First-principles data

Compound & Case & Theory & Remark & Thermochemical threshold energy at 0 K [eV] \\
\hline
F⁺ fragment ion production via e⁻ + NbF$_{5}$(NH$_{3}$) → NbF$_{4}$(NH$_{3}$) + F⁺ + 2e⁻ in the gas phase & - & ωB97M-V//ωB97X-D3(BJ) & not checked against measurements & 22.81 \\
fragmentation of a free Fe(CO) molecule into CO⁺ + Fe⁻ by inelastic electron scattering & - & ωB97M-V//ωB97X-D3(BJ) & not checked against measurements; a ground state's spin is unsure; the neutral has a lower form & 14.01 \\
Cl⁺ fragment ion production via e⁻ + InOCl → InO + Cl⁺ + 2e⁻ in the gas phase & - & CCSD(T)//ωB97X-D3(BJ) & not checked against measurements & 16.20 \\
gas-phase dissociative electron attachment e⁻ + Me2O → CH2OMe + H⁻ & parent molecule: dimethyl ether & PBE0-D3(BJ)//ωB97X-D3(BJ) & not checked against measurements & 3.33 \\
gas-phase dissociative ionization e⁻ + Me2O → OCH3⁺ (rearranged) + CH3 + 2 e⁻ & parent molecule: dimethyl ether & CCSD(T)//ωB97X-D3(BJ) & - & 10.67 \\
gas-phase ion-pair formation e⁻ + n-C4H10 → C2H5⁺ + C2H5⁻ + e⁻ & parent molecule: butane & CCSD(T)//ωB97X-D3(BJ) & not checked against measurements & 12.02 \\
reaction Lu(OH)$_{3}$(g) + e⁻ → Lu(OH)$_{2}$⁻(g) + OH(g) & - & CCSD(T)//ωB97X-D3(BJ) & not checked against measurements & 4.12 \\
gas-phase DEA reaction CHBr + e⁻ → CH + Br⁻ & - & B2GP-PLYP-D3(BJ)//ωB97X-D3(BJ) & not checked against measurements; a ground state's spin is unsure & 0.01 \\
the gas-phase dissociative ionization e⁻ + TaCl4I → TaCl4⁺ + I + 2 e⁻ & - & ωB97M-V//ωB97X-D3(BJ) & not checked against measurements & 9.18 \\
F⁺ fragment ion production via e⁻ + SF$_{3}$Cl → SF$_{2}$Cl + F⁺ + 2e⁻ in the gas phase & - & B2GP-PLYP-D3(BJ)//ωB97X-D3(BJ) & not checked against measurements & 20.99 \\
gas-phase dissociative electron attachment e⁻ + Mo(cod) → Mo⁻ + cod & cod: 1,5-cyclooctadiene & PBE0-D3(BJ)//ωB97X-D3(BJ) & not checked against measurements & 1.42 \\
gas-phase dissociative electron attachment e⁻ + ZnH(OMe) → ZnH + OCH3⁻ & - & ωB97M-V//ωB97X-D3(BJ) & not checked against measurements & 2.18 \\
the gas-phase dissociative ionization e⁻ + AsH2(OH) → AsH2⁺ + OH + 2 e⁻ & - & r2SCAN-D4//ωB97X-D3(BJ) & not checked against measurements & 12.79 \\
reaction SeH(SH)(g) + e⁻ → Se(SH)⁺(g) + H⁻(g) + e⁻ & - & CCSD(T)//ωB97X-D3(BJ) & not checked against measurements; a ground state's spin is unsure & 11.24 \\
the gas-phase dissociative electron attachment e⁻ + SnOBr → SnBr⁻ + O & - & PBE0-D3(BJ)//ωB97X-D3(BJ) & not checked against measurements & 1.90 \\
reaction Te(SiH$_{3}$)Cl(g) + e⁻ → Te(SiH$_{3}$)⁺(g) + Cl⁻(g) + e⁻ & - & PBE0-D3(BJ)//ωB97X-D3(BJ) & not checked against measurements & 7.53 \\
e + C$_{2}$F$_{5}$Br → CF$_{3}$ + CF$_{2}$Br+ + 2e (dissociative ionization, gas phase) & parent molecule: bromopentafluoroethane & PBE0-D3(BJ)//ωB97X-D3(BJ) & - & 12.08 \\
gas-phase dissociative ionization e⁻ + Co(C2Me2)(CO)(NO) → Co(CO)(NO) + MeC≡CMe⁺ + 2 e⁻ & C2Me2: 2-butyne & PBE0-D3(BJ)//ωB97X-D3(BJ) & not checked against measurements & 10.83 \\
gas-phase dissociative electron attachment e⁻ + GeMe2(NH2)2 → GeMe(NH2)2 + CH3⁻ & - & r2SCAN-D4//ωB97X-D3(BJ) & not checked against measurements & 3.13 \\
reaction MoH$_{2}$(g) + e⁻ → MoH⁺(g) + H⁻(g) + e⁻ & - & B2GP-PLYP-D3(BJ)//ωB97X-D3(BJ) & not checked against measurements & 9.40 \\
reaction GaF$_{3}$(CO)(g) + e⁻ → GaF$_{3}$⁻(g) + CO(g) & - & CCSD(T)//ωB97X-D3(BJ) & not checked against measurements & -1.27 \\
TiHCl$_{2}$⁻ + Cl dissociation channel of electron attachment to an isolated TiHCl$_{3}$ molecule & - & B2GP-PLYP-D3(BJ)//ωB97X-D3(BJ) & not checked against measurements & 2.54 \\
the gas-phase dissociative electron attachment e⁻ + AlClI → AlCl + I⁻ & - & PBE0-D3(BJ)//ωB97X-D3(BJ) & not checked against measurements & -1.21 \\
the gas-phase dissociative ionization e⁻ + HfCl(OEt) → Hf(OEt)⁺ + Cl + 2 e⁻ & - & B2GP-PLYP-D3(BJ)//ωB97X-D3(BJ) & not checked against measurements; the spin-orbit correction may lower a closed shell slightly too much & 11.22 \\
gas-phase DEA reaction CHBr$_{2}$ + e⁻ → CHBr + Br⁻ & - & PBE0-D3(BJ)//ωB97X-D3(BJ) & not checked against measurements; a ground state's spin is unsure & 0.02 \\
the gas-phase dissociative electron attachment e⁻ + HfCp2Me → HfCpMe⁻ + Cp & - & ωB97M-V//ωB97X-D3(BJ) & not checked against measurements & 4.33 \\
gas-phase dissociative electron attachment e⁻ + AlH3(OMe2) → AlH2(OMe2) + H⁻ & - & PBE0-D3(BJ)//ωB97X-D3(BJ) & not checked against measurements & 2.94 \\
Cl⁺ fragment ion production via e⁻ + Al(SiH$_{3}$)Cl → Al(SiH$_{3}$) + Cl⁺ + 2e⁻ in the gas phase & - & B2GP-PLYP-D3(BJ)//ωB97X-D3(BJ) & not checked against measurements & 16.69 \\
H⁺ fragment ion production via e⁻ + PHBr → PBr + H⁺ + 2e⁻ in the gas phase & - & ωB97M-V//ωB97X-D3(BJ) & not checked against measurements & 16.54 \\
the gas-phase ion-pair formation e⁻ + SnH3(SiMe3) → SnH2(SiMe3)⁺ + H⁻ + e⁻ & - & CCSD(T)//ωB97X-D3(BJ) & not checked against measurements & 9.09 \\
the gas-phase ion-pair formation e⁻ + C2H6 → CH3⁺ + CH3⁻ + e⁻ & parent molecule: ethane & CCSD(T)//ωB97X-D3(BJ) & not checked against measurements & 13.53 \\
gas-phase dissociative ionization e⁻ + HfCpBr2 → HfCpBr + Br⁺ + 2 e⁻ & - & PBE0-D3(BJ)//ωB97X-D3(BJ) & not checked against measurements; a ground state's spin is unsure & 16.36 \\